Computed values

At the ωB97M-V//r2SCAN+rVV10 level, the reaction GaCl3(NH3)2* + 3 H* (on O) → Ga vacancy holding 3 H + GaCl3(NH3)2(g) at a top Ga atom (originally bonded to 3 O) on clean β-Ga2O3(010) (1.37 nm² cell) (remark: not checked against measurements; a state may be metastable; the surface is metastable, as it has a lower form) shows an etch product desorption energy of 3.37 eV.
At the rev-vdW-DF2//r2SCAN+rVV10 level, the reaction Al(hfac)3* → Al vacancy + Al(hfac)3(g) at a top Al atom (originally bonded to 3 O and 3 F) on fluorinated α-Al2O3(0001), with 15.3 F per nm² (1.37 nm² cell) (remark: not checked against measurements) shows an etch product desorption energy of 0.82 eV.
At the rev-vdW-DF2//r2SCAN+rVV10 level, the reaction AlI3* → AlI3(g) at the added Al atom (originally bonded to 5 F) on AlF3/α-AlF3(01-12) with one AlF3 unit added (1.92 nm² cell) (remark: not checked against measurements; a state may be metastable) shows an etch product desorption energy of 2.24 eV.
At the r2SCAN+rVV10 level, the reaction HfI3* + F* → Hf vacancy + HfFI3(g) at a top Hf atom (originally bonded to 6 F) on (100) HfF4 surface (1.52 nm² cell) (remark: not checked against measurements) shows an etch product desorption energy of 2.77 eV.
At the HSE06-D3(BJ)//r2SCAN+rVV10 level, the reaction Hf(CH3)* + 3 Cl* → Hf vacancy + HfCl3(CH3)(g) at a top Hf atom (originally bonded to 4 O and 3 Cl) on Cl-terminated m-HfO2(-111) (9.2 Cl nm⁻²) (1.31 nm² cell) (remark: not checked against measurements; includes the strain of a crowded layer; may include a rearrangement of the surface) shows an etch product desorption energy of 1.90 eV.
According to rev-vdW-DF2//r2SCAN+rVV10, the reaction Ti(CH3)* + 3 F* → Ti vacancy + TiF3(CH3)(g) at a top Ti atom (originally bonded to 4 O and 2 F) on fluorinated anatase TiO2(101) carrying 10.3 F/nm² (1.16 nm² cell) (remark: not checked against measurements; a state may be metastable) has an etch product desorption energy of 2.96 eV.
At the ωB97M-V//r2SCAN+rVV10 level, the reaction Ni(THF)2* + 2 Cl* → Ni vacancy + NiCl2(THF)2(g) at a top Ni atom (originally bonded to 5 Cl) on (10-14) NiCl2 surface (1.44 nm² cell) (remark: not checked against measurements) shows an etch product desorption energy of 2.67 eV.
At the ωB97M-V//r2SCAN+rVV10 level, the reaction ZrCl* + 3 F* → Zr vacancy + ZrF3Cl(g) at a top Zr atom (originally bonded to 6 F) on β-ZrF4 (-111) surface (1.80 nm² cell) (remark: not checked against measurements) shows an etch product desorption energy of 2.66 eV.